First-principles data

Ni$_{2}$OF$_{2}$ [P$\bar{3}$m1] was studied in r²SCAN+rVV10, where its calculated density equals 5.57 g cm⁻³, its energy above the lowest-energy combination of other phases equals 70 meV/atom and its E$_{coh}$ equals 4.67 eV/atom.

Measurements on Co2P (Pnma) find a density of 7.55 g/cm³ (theoretical density). Co$_{2}$P [Amm2] was studied in r²SCAN, where its calculated density equals 7.75 g cm⁻³, its energy above the lowest-energy combination of other phases equals 66 meV/atom and its DOS at E$_{F}$ equals 0.55 per eV per atom.

NaAgIn$_{2}$S$_{4}$ [R$\bar{3}$m] was studied in r²SCAN+rVV10, where its calculated density equals 5.04 g cm⁻³, its energy above the lowest-energy combination of other phases equals 2 meV/atom and its E$_{coh}$ equals 3.57 eV/atom.

Hf$_{2}$Zr$_{3}$CSb$_{3}$ [P6$_{3}$/mcm] was studied in r²SCAN, where its calculated density equals 9.47 g cm⁻³, its E$_{coh}$ equals 5.80 eV/atom and its DOS at E$_{F}$ equals 0.67 per eV per atom.